DFT results

With transition-state theory on r2SCAN+rVV10, we obtain for the reaction Hf(NMe2)4 → HfC6H18N3* + C2H6N(H)* (in which the surface's O-H bond parts, with what it took from the surface in brackets; Hf(NMe2)4 = tetrakis(dimethylamido)hafnium) on surface-hydroxylated (1̄11)-oriented monoclinic HfO₂ carrying 2.3 terminally bound and 2.3 bridged OH per nm² (1.31 nm² cell, gas at 10 Pa) (remark: this method missed its lab check on sticking probabilities; with estimated vibrations) a base-10 logarithm of the per-site net rate in s⁻¹ at 150 °C, assuming no competing reactions of -0.8, a base-10 logarithm of the per-site net rate in s⁻¹ at 250 °C, assuming no competing reactions of 1.8, a base-10 logarithm of the per-site net rate in s⁻¹ at 350 °C, assuming no competing reactions of 3.4 and a base-10 logarithm of the per-site net rate in s⁻¹ at 450 °C, assuming no competing reactions of 3.7.